Calculations on LiMnAs (P4/nmm) with HSE yield a calculated VBM–CBM gap of 1.4 eV.